## monoclinic LaSrN4 (space group C2, monoclinic)
r²SCAN+rVV10 results
work of adhesion to Cu(111) (r2SCAN+rVV10): 1.34 J/m2

## cubic ZnAl2O4(100)/spinel ZnCr2O4(100) junction
r²SCAN+rVV10 results
interfacial work of separation: 6.19 J/m2
shortest interatomic distance across the interface: 1.89 angstrom
interfacial dipole: 0.806 eV

## hexagonal C(0001)/cubic HfB12(111) junction
r²SCAN+rVV10 results
contact potential difference (CPD): -1.02 eV

## hexagonal GaS(0001) grown on orthorhombic SnS(100)
r²SCAN+rVV10 with HSE06 band edges results
hole barrier from GaS into SnS: -1.34 eV
electron barrier from SnS into GaS: -0.288 eV

## tetragonal Sn(100)/hexagonal TiSe(10-10) junction
r²SCAN+rVV10 results
interfacial work of separation: 0.881 J/m2
shortest interatomic distance across the interface: 2.85 angstrom
contact potential difference (CPD): 0.0616 eV

## fluorite ThO2(110) grown on tetragonal Si3Ge(112) [diamond structure (110)]
r²SCAN+rVV10 with HSE06 band edges results
hole barrier from ThO2 into Si3Ge: -4.33 eV
electron barrier from Si3Ge into ThO2: 0.876 eV

## TaN/ZnS(110)
r²SCAN with HSE06 band edges results
remark: this method failed a lab check: a barrier's change between two contacts on one III–V crystal; this method failed a lab check: a barrier's change between two nitrides or other such compounds on Si or Ge
n-SBH: 1.30 eV
p-SBH: 2.06 eV

## hexagonal GaN(11-20) grown on orthorhombic AlGaN2(100) [wurtzite (11-20)], lattice match 3
r²SCAN+rVV10 with HSE06 band edges results
hole barrier from GaN into AlGaN2: 0.445 eV
electron barrier from AlGaN2 into GaN: -0.744 eV